Computed values

formula & space group & system & method & remark & result & measured \\
\hline
NiFe$_3$Mn & R3m & - & PBEsol & doubtful & energy of formation 0.04 eV per atom & - \\
ScYN$_2$ & Pmm2 & antimony substitutional on nitrogen (site 6 of 8), 1 in every 16 substituted & SOGGA & - & substitution energy 7.50 eV & - \\
quaternary Heusler SnCoFeTi(110) surface & - & film thickness 6.3 Å & r²SCAN+rVV10 & doubtful & work function 4.56 eV & - \\
NbSiSe & P4/nmm & 2D sheet, 3 layers thick & rVV10 & - & calculated band gap 0.00 eV & - \\
SnAg$_3$Se$_3$ & R$\bar{3}$ & germanium substitutional on tin, 1 in every 4 substituted & PBEsol & - & density of states within about 0.4 eV of the Fermi level 0.308 states/eV per atom & - \\
Al$_5$GaSrBa$_4$ & P$\bar{6}$m2 & - & TM & - & density of states within about 0.4 eV of the Fermi level 0.663 states/eV per atom & - \\
Ga$_6$RhIr$_2$ & P$\bar{3}$m1 & neutral iridium monovacancy, 36-atom cell, μ$_i$ = μ$_i$(pure element) & OFR2 & doubtful: it includes the strain energy of another functional's geometry & defect formation energy 1.51 eV & - \\
AlInAg$_2$Pd$_2$Zr$_2$ & P$\bar{4}$m2 & lead substitutional on indium, 1 in every 4 substituted & BEEF-vdW & - & density of states within about 0.4 eV of the Fermi level 0.392 states/eV per atom & - \\
NiPdPt$_2$Fe$_6$ & P4mm & - & MACE-MPA-0 (machine-learned potential) & - & elastic constant C44 107.1 GPa; Poisson's ratio (Hill average) 0.320 & - \\
Al$_5$Ni$_3$Ru$_2$ & Cmmm & - & r²SCAN+rVV10 & doubtful: it includes the strain energy of another functional's geometry & energy of formation -0.71 eV per atom & - \\
GaCu$_3$Hf$_2$ & Fmmm & - & BEEF-vdW & - & density of states within about 0.4 eV of the Fermi level 0.699 states/eV per atom & - \\
GaNiZr & P$\bar{6}$2m & - & PBEsol & - & energy of formation -0.70 eV per atom & - \\
Cd2SeTe & Cm & In substituting for Cd (site 3 of 4), 1 in 16 & LDA & doubtful: it includes the strain energy of another functional's geometry & substitution energy 0.71 eV & - \\
Al$_2$VNb & P4/mmm & neutral vanadium monovacancy, 32-atom cell, μ$_i$ = μ$_i$(pure element) & HSE06 & doubtful: it includes the strain energy of another functional's geometry & defect formation energy 1.34 eV & - \\
Ga$_2$Co$_5$Fe & I4/mmm & - & r2SCAN & - & lattice constant a 4.045 Å; lattice constant c 11.33 Å & - \\
ZnCoRhTa & I$\bar{4}$m2 & - & r2SCAN & - & lattice constant a 4.017 Å; lattice constant c 6.732 Å & - \\
Al$_3$NiRu$_2$U$_3$ & P31m & neutral hydrogen at an interstitial site, 27-atom cell, μ$_i$ = μ$_i$(pure element) & PBEsol & - & defect formation energy -0.22 eV & - \\
InPdGd & P$\bar{6}$2m & - & PBEsol+SOC & - & density of states within about 0.2 eV of the Fermi level 0.736 states/eV per atom; largest spin moment on one atom 6.768 μB; largest orbital moment on one atom, in size 0.066 μB & - \\
Pd$_9$WMg$_2$ & P4/mmm & neutral magnesium monovacancy, supercell size: 48 atoms & r²SCAN-L & - & density of states within about 0.4 eV of the Fermi level 0.735 states/eV per atom & - \\
Hf3Ti2C2N3 & Imm2 & - & optB88-vdW & - & density of states within about 0.4 eV of the Fermi level 0.310 states/eV per atom & - \\
GaIn$_3$TeS$_3$ & Pm & neutral antisite sulfur on the tellurium sublattice, supercell size: 32 atoms & r²SCAN+rVV10 & - & calculated widest gap near the Fermi level 1.381 eV; calculated gap between filled and empty levels 1.381 eV & - \\
Ag$_2$RbPS$_2$Se$_2$ & C2 & neutral sulfur monovacancy, supercell size: 32 atoms & PBEsol & - & largest shift of a host atom 0.768 Å & - \\
tetragonal silver indium diselenide(110) surface & - & film thickness 4.3 Å & r2SCAN & - & calculated smallest direct gap 2.360 eV & bulk AgInSe2 (chalcopyrite, I-42d): band gap 1.24 eV \\
ZrSnS2Se2 & Pmn21 & - & LDA & doubtful: it includes the strain energy of another functional's geometry & energy of formation -0.89 eV per atom & - \\
RhNaSe$_2$ & R$\bar{3}$m & neutral antisite rhodium on the sodium sublattice, supercell size: 28 atoms & PBEsol+DMFT & - & largest lasting moment of a d shell in the paramagnet 1.482 μB; largest instantaneous moment of a d shell 1.702 μB & - \\
A15 V$_3$As & Pm$\bar{3}$n & - & r2SCAN & - & lattice constant a 4.704 Å & a = 4.743 Å (A15) \\
Ti4MoCo3 & P4/mmm & (110) surface, 10.7 Å film & PET-OMat-S (machine-learned potential) & - & surface energy 1.89 J/m² & - \\
CrNb(110) surface & Pm$\bar{3}$m & film thickness 8.7 Å & PBEsol & - & work function 4.58 eV & - \\
CoSr$_2$O$_2$Cl$_2$ & I4/mmm & aluminum substitutional on cobalt, 1 in every 5 substituted & r2SCAN & - & lattice constant a 4.040 Å; lattice constant c 15.22 Å; mean distance from the doped site to its 4 nearest neighbours 1.851 Å; change in volume per atom -0.026 % & - \\
Ni$_2$BaP$_3$ & P2$_1$/c & - & PBEsol & - & mean distance from Ni to its 4 nearest neighbours 2.198 Å & - \\
Al$_6$Ag$_5$InTi$_4$ & Fmmm & - & MACE-MPA-0 (machine-learned potential) & - & shear modulus (Hill average) 55.27 GPa; Young's modulus (Hill average) 140.6 GPa; highest zone-centre vibration of the computed cell 310.0 cm⁻¹; energy of mixing from Ti2Ag3Al3 and Ti2In3Al3 in the Pmmm structure -28.9 meV/atom; Poisson's ratio (Hill average) 0.272; longitudinal speed of sound in a polycrystal 5.304 km/s & - \\
InCu & P4/mmm & - & HSE06 & - & calculated band gap 0.00 eV & - \\